formula & symmetry & functional & average distance from Hf to its 16 nearest neighbors [Å] \\
\hline
orthorhombic ordered Hf$_{0.5}$Ti$_{0.5}$VMo$_4$ & Pmm2 & DFT (r2SCAN) & 3.108 \\